Li2Ga3AlAs2Te4 (P-4m2) was studied in r2SCAN+rVV10, where its energy of formation equals -0.6 eV per atom. Within r2SCAN+rVV10, KNa3InGa3BiSb15 (Pm) is found to have a lattice thermal conductivity along a at 300 K by the Boltzmann equation in r2SCAN of 0.36 W/(m K), a lattice thermal conductivity along b at 300 K by the Boltzmann equation in r2SCAN of 1.34 W/(m K), a free path beyond which half of the heat is carried at 300 K by the Boltzmann equation in r2SCAN of 10.6 nm, a mean lattice thermal conductivity with one isotope of each element at 300 K by the Boltzmann equation in r2SCAN of 0.69 W/(m K), a share of the heat-carrying phonons' scattering that is by four-phonon collisions at 300 K by the Boltzmann equation in r2SCAN of 18.0 % and a lattice thermal conductivity in its best direction at 300 K by the Boltzmann equation in r2SCAN of 1.34 W/(m K). Within r2SCAN with the coupling to phonons, BeAl3 (Pm-3m, No. 221) (spin-orbit: if heavy) is found to have a Sommerfeld coefficient γ in r2SCAN, with any correction for spin-orbit coupling of 5.46 mJ/(mol K²). Within HSE, LaWB4 (Pbam, No. 55) is found to have a volume of 11 Å³ per atom. Within GGA-PBEsol, Li3MgHf8Zr4N16 (I4/mmm, No. 139) is found to have a net moment of 0.0 μB per atom. Within r²SCAN, CaO2 (Pnnm) is found to have an energy of formation of -2.1 eV per atom. As measured, CaO2 (C11, I4/mmm) has a formation enthalpy of -652.7 kJ/mol (298.15 K). La2Bi4O9 (C2, No. 5) was studied in r²SCAN, where its shear modulus equals 30 GPa and its Young's modulus equals 81 GPa. Within r²SCAN, Ga4SbAs3 (P-43m, No. 215) is found to have an electronic permittivity by r2SCAN of 12.97. Within r2SCAN+D4, SiTe (Cmc21, No. 36) is found to have a volume of 29 Å³ per atom. The (1 0 0) surface of In3S4 (C2/m, No. 12) was studied in r²SCAN, where its surface energy equals 0.1 J/m². Tl2Ti2O7 (P21/c, No. 14) was studied in r²SCAN, where its volume equals 12 Å³ per atom. Within r2SCAN+rVV10, SnReO3 (R-3, No. 148) is found to have a density of 8.18 g/cm³, an energy above competing phases of 187 meV/atom and a cohesive energy of 5.49 eV/atom. GeSi3C4 (Pmn21, No. 31) was studied in r²SCAN, where its density equals 3.97 g/cm³, its energy above competing phases equals 97 meV/atom and its cohesive energy equals 6.17 eV/atom. NiIrBe3 (I4mm, No. 107) was studied in r²SCAN, where its net moment equals 0.0 μB per atom. CdZnS2 (I-42d, No. 122) (bands: hse06, direction: fastest, kelvin: 300, field: 100, length: 50, mass: 0.124, alpha: 1.15, height: 1.48, deformation: 1.35) was studied in ensemble Monte Carlo (on r2SCAN's valleys corrected by HSE06, with an input set by hand) (remark: with an input chosen by hand), where its maximum drift velocity of electrons equals 2.17 10⁷ cm/s, its field at which electrons reach 90% of their maximum velocity equals 41 kV/cm, its field at the electrons' peak velocity equals 55 kV/cm, its fall of the electrons' velocity between the field of its maximum and twice that field equals 33 %, its drift velocity of electrons at 100 kV/cm equals 1.58 10⁷ cm/s and its mean energy of electrons at 100 kV/cm equals 0.935 eV. La4Si3 (I-43d, No. 220) was studied in r²SCAN, where its volume equals 29 Å³ per atom.